Calculated properties

crystal; case; functional; remark; result
the aqueous cleavage of the Sn-O bond of Sn(OH)3-OZn(OH)(H2O)2 (a cluster model of an oxide of In, Ga, Zn or Sn, such as IGZO or ITO) by F⁻; 3 further explicit waters, etchant at 1 mol/L, a path on which the metal first binds the new group; ωB97M-V/SMD//B3LYP-D4; "this method missed its lab check; includes the metal's uptake of water; the metal may hold too few waters; forms with a further bridge, which can be much lower, were left out"; "Gibbs energy of the reactant complex relative to the separated reactants (25 °C) -81.4 kJ/mol; Gibbs energy of the first transition state relative to the separated reactants (Sn-F forms, 25 °C) -44.3 kJ/mol; Gibbs energy of the intermediate relative to the separated reactants (with the bond whole and a new group other than water on the metal, 25 °C) -98.6 kJ/mol; Gibbs energy of the second transition state relative to the separated reactants (Sn-O breaks, 25 °C) -42.1 kJ/mol; Gibbs energy of the product complex relative to the separated reactants (25 °C) -83.2 kJ/mol"
the aqueous oxidation of the Si-Si bond of Si(OH)3-SiH3 (a cluster model of silicon) by HO2⁻; 2 further explicit waters, etchant at 1 mol/L, multistep oxidation; DLPNO-CCSD(T)/CBS//B3LYP-D4 plus ωB97M-V/SMD solvation; this method missed its lab check; "Gibbs energy of the reactant complex relative to the separated reactants (25 °C) -7.2 kJ/mol; Gibbs energy of the first transition state relative to the separated reactants (Si-O forms, 25 °C) 16.0 kJ/mol; Gibbs energy of the intermediate relative to the separated reactants (adduct, 25 °C) 1.3 kJ/mol; Gibbs energy of the second transition state relative to the separated reactants (Si-O forms, Si-Si breaks, O-O breaks and H transfer, 25 °C) 13.2 kJ/mol; Gibbs energy of the product complex relative to the separated reactants (25 °C) -562.7 kJ/mol"
the aqueous cleavage of the Si-N bond of SiF-NH at a corner of the cage Si4(NH)6, whose other corners bear H (a cluster model of silicon nitride) by H3PO4; 3 further explicit waters, etchant at 1 mol/L, associative path; PBE0-D3(BJ)/SMD//B3LYP-D4; this method missed its lab check; "Gibbs energy of the reactant complex relative to the separated reactants (25 °C) -5.6 kJ/mol; Gibbs energy of the first transition state relative to the separated reactants (Si-O forms, 25 °C) 22.3 kJ/mol; Gibbs energy of the first intermediate relative to the separated reactants (adduct, 25 °C) -24.0 kJ/mol; Gibbs energy of the second intermediate relative to the separated reactants (adduct, 25 °C) -28.0 kJ/mol; Gibbs energy of the product complex relative to the separated reactants (25 °C) -132.3 kJ/mol"
HF-induced Si–C bond scission in SiF3–CH3 (low-k OSG cluster model) in water; 1 M etchant, 4 more waters treated explicitly, associative channel; DLPNO-CCSD(T)/CBS//B3LYP-D4 plus ωB97M-V/SMD solvation; this method missed its lab check; "Gibbs energy of the reactant complex relative to the separated reactants (25 °C) 34.0 kJ/mol; Gibbs energy of the first transition state relative to the separated reactants (Si-F forms and H transfer, 25 °C) 47.6 kJ/mol; Gibbs energy of the intermediate relative to the separated reactants (adduct, 25 °C) 29.2 kJ/mol; Gibbs energy of the second transition state relative to the separated reactants (Si-O forms, Si-C breaks and 2 H transfers, 25 °C) 149.1 kJ/mol; Gibbs energy of the product complex relative to the separated reactants (25 °C) -78.3 kJ/mol"
the aqueous cleavage of the Si-F bond of Si(SiH3)3-F (a cluster model of silicon after a halogen's etch) by water; 6 further explicit waters, in pure water, associative path; PBE0-D3(BJ)/SMD//B3LYP-D4; this method missed its lab check; "Gibbs energy of the reactant complex relative to the separated reactants (25 °C) 23.1 kJ/mol; Gibbs energy of the intermediate relative to the separated reactants (adduct, 25 °C) 31.8 kJ/mol; Gibbs energy of the second transition state relative to the separated reactants (Si-F breaks and H transfer, 25 °C) 56.9 kJ/mol; Gibbs energy of the product complex relative to the separated reactants (25 °C) 12.6 kJ/mol"
the aqueous cleavage of the Ge-Si bond of GeH(SiH3)2-SiH3 (a cluster model of SiGe) by HF2⁻; 3 further explicit waters, etchant at 1 mol/L, direct path with no adduct; LC-ωPBE-D3(BJ)/SMD//B3LYP-D4; this method missed its lab check; "Gibbs energy of the reactant complex relative to the separated reactants (25 °C) 29.6 kJ/mol; Gibbs energy of the transition state relative to the separated reactants (Si-F forms, Ge-F forms, Ge-Si breaks and H transfer, 25 °C) 183.0 kJ/mol; Gibbs energy of the product complex relative to the separated reactants (25 °C) 42.3 kJ/mol"
Si–Si bond scission by HF2⁻ in water for the silicon model cluster SiHF2–SiH3; 1 M etchant, 3 more waters treated explicitly, associative channel; r²SCAN-D4/SMD//B3LYP-D4; this method missed its lab check; "Gibbs energy of the reactant complex relative to the separated reactants (25 °C) 14.3 kJ/mol; Gibbs energy of the first transition state relative to the separated reactants (Si-F forms, 25 °C) 16.3 kJ/mol; Gibbs energy of the first intermediate relative to the separated reactants (adduct, 25 °C) -9.1 kJ/mol; Gibbs energy of the second transition state relative to the separated reactants (Si-F forms and H transfer, 25 °C) 20.4 kJ/mol; Gibbs energy of the second intermediate relative to the separated reactants (adduct, 25 °C) 18.0 kJ/mol; Gibbs energy of the third transition state relative to the separated reactants (Si-Si breaks, 25 °C) 47.0 kJ/mol"
aqueous Si(OSiH3)2(OH)-OSiH3 + F⁻ reaction (Si–O cleavage, SiO2 cluster model); 1 M etchant, 3 more waters treated explicitly, associative channel; PBE0-D3(BJ)/SMD//B3LYP-D4; this method missed its lab check; "Gibbs energy of the reactant complex relative to the separated reactants (25 °C) 18.7 kJ/mol; Gibbs energy of the first transition state relative to the separated reactants (Si-F forms, 25 °C) 43.5 kJ/mol; Gibbs energy of the intermediate relative to the separated reactants (adduct, 25 °C) 31.2 kJ/mol; Gibbs energy of the second transition state relative to the separated reactants (Si-O breaks, 25 °C) 77.0 kJ/mol; Gibbs energy of the product complex relative to the separated reactants (25 °C) 28.8 kJ/mol"
Si-O bond-breaking step for hydridosilsesquioxane (cluster model SiH3-OSiH3) reacting with F⁻ in water; 1 M etchant, 3 more waters treated explicitly, associative channel; DLPNO-CCSD(T)/CBS//B3LYP-D4 plus ωB97M-V/SMD solvation; this method missed its lab check; "Gibbs energy of the reactant complex relative to the separated reactants (25 °C) 41.4 kJ/mol; Gibbs energy of the intermediate relative to the separated reactants (adduct, 25 °C) 26.7 kJ/mol; Gibbs energy of the product complex relative to the separated reactants (25 °C) 45.8 kJ/mol"
the aqueous cleavage of the Ge-H bond of GeH(GeH3)2-H (a cluster model of germanium) by water (helped by HF); 3 further explicit waters, etchant at 1 mol/L, direct path with no adduct; r²SCAN-D4/SMD//B3LYP-D4; this method missed its lab check; "Gibbs energy of the reactant complex relative to the separated reactants (25 °C) 25.0 kJ/mol; Gibbs energy of the transition state relative to the separated reactants (Ge-O forms, Ge-H breaks and H transfer, 25 °C) 142.3 kJ/mol; Gibbs energy of the product complex relative to the separated reactants (25 °C) 17.8 kJ/mol"
Si-Si bond cleavage in Si(OH)3-SiH3 (a cluster model of silicon) by F⁻ in aqueous solution; 1 further explicit water, etchant at 1 mol/L, associative path; ωB97M-V/SMD//B3LYP-D4; "this method missed its lab check; with so few waters the separated reactants lie too high, so the etchant seems too reactive"; "Gibbs energy of the reactant complex relative to the separated reactants (25 °C) -14.4 kJ/mol; Gibbs energy of the first transition state relative to the separated reactants (Si-F forms, 25 °C) 1.4 kJ/mol; Gibbs energy of the intermediate relative to the separated reactants (adduct, 25 °C) -15.0 kJ/mol; Gibbs energy of the second transition state relative to the separated reactants (Si-Si breaks and H transfer, 25 °C) -5.2 kJ/mol; Gibbs energy of the product complex relative to the separated reactants (25 °C) -120.3 kJ/mol"
Si–Ge oxidation by HO2⁻(aq) in SiGe modeled as the SiH2(OH)-Ge(SiH3)3 cluster; 3 more waters included explicitly, 1 mol dm⁻³ etchant, oxidation proceeds stepwise; LC-ωPBE-D3(BJ)/SMD//B3LYP-D4; this method missed its lab check; "Gibbs energy of the reactant complex relative to the separated reactants (25 °C) -8.0 kJ/mol; Gibbs energy of the first transition state relative to the separated reactants (Si-O forms, 25 °C) 27.7 kJ/mol; Gibbs energy of the intermediate relative to the separated reactants (adduct, 25 °C) 3.8 kJ/mol; Gibbs energy of the second transition state relative to the separated reactants (Ge-O forms, Si-Ge breaks, O-O breaks and H transfer, 25 °C) 37.2 kJ/mol; Gibbs energy of the product complex relative to the separated reactants (25 °C) -433.2 kJ/mol"
Si-H bond cleavage in SiH(SiH3)2-H (Si cluster model) by aqueous F⁻; 1 M etchant, 4 more waters treated explicitly, associative channel; DLPNO-CCSD(T)/CBS//B3LYP-D4 plus ωB97M-V/SMD solvation; this method missed its lab check; "Gibbs energy of the reactant complex relative to the separated reactants (25 °C) 31.3 kJ/mol; Gibbs energy of the first transition state relative to the separated reactants (Si-F forms, 25 °C) 79.2 kJ/mol; Gibbs energy of the intermediate relative to the separated reactants (adduct, 25 °C) 62.9 kJ/mol; Gibbs energy of the second transition state relative to the separated reactants (Si-H breaks and H transfer, 25 °C) 123.2 kJ/mol; Gibbs energy of the product complex relative to the separated reactants (25 °C) 2.2 kJ/mol"
aqueous cleavage of the Ge-Cl bond of Ge(OH)3-Cl by HF with H3O⁺; 3 additional explicit water molecules, 1 M preassociated etchant, associative pathway; LC-ωPBE-D3(BJ)/SMD//B3LYP-D4; this method missed its lab check; "Gibbs energy of the reactant complex relative to the separated reactants (25 °C) 28.3 kJ/mol; Gibbs energy of the first transition state relative to the separated reactants (Ge-F forms and H transfer, 25 °C) 33.6 kJ/mol; Gibbs energy of the intermediate relative to the separated reactants (adduct, 25 °C) 28.5 kJ/mol; Gibbs energy of the second transition state relative to the separated reactants (Ge-Cl breaks, 25 °C) 53.3 kJ/mol; Gibbs energy of the product complex relative to the separated reactants (25 °C) 48.7 kJ/mol"
HF-induced splitting of Al(OH)2(H2O)-NHAl(OH)2(H2O) (AlN model cluster) at its Al–N bond under aqueous conditions; pathway with the entering group first bound to the metal, at 1 M etchant with 3 more explicit waters; DLPNO-CCSD(T)/CBS//B3LYP-D4 plus ωB97M-V/SMD solvation; "this method missed its lab check; includes the metal's uptake of water; the metal may hold too few waters; forms with a further bridge, which can be much lower, were left out"; "Gibbs energy of the reactant complex relative to the separated reactants (25 °C) 1.4 kJ/mol; Gibbs energy of the first transition state relative to the separated reactants (Al-F forms and H transfer, 25 °C) 20.0 kJ/mol; Gibbs energy of the intermediate relative to the separated reactants (with the bond whole and a new group other than water on the metal, 25 °C) -41.8 kJ/mol; Gibbs energy of the second transition state relative to the separated reactants (Al-N breaks, 25 °C) 5.2 kJ/mol; Gibbs energy of the product complex relative to the separated reactants (25 °C) -80.3 kJ/mol"
the aqueous cleavage of the Si-O bond of Si(OSiH3)2(NH2)-OSiH3 (a cluster model of silicon oxynitride) by H3PO4; 3 further explicit waters, etchant at 1 mol/L, associative path; PBE0-D3(BJ)/SMD//B3LYP-D4; this method missed its lab check; "Gibbs energy of the reactant complex relative to the separated reactants (25 °C) 4.9 kJ/mol; Gibbs energy of the first transition state relative to the separated reactants (Si-O forms and H transfer, 25 °C) 42.7 kJ/mol; Gibbs energy of the first intermediate relative to the separated reactants (adduct, 25 °C) -20.6 kJ/mol; Gibbs energy of the second transition state relative to the separated reactants (Si-O forms, 25 °C) 28.8 kJ/mol; Gibbs energy of the second intermediate relative to the separated reactants (adduct, 25 °C) 5.0 kJ/mol; Gibbs energy of the third transition state relative to the separated reactants (3 H transfers, 25 °C) 20.8 kJ/mol"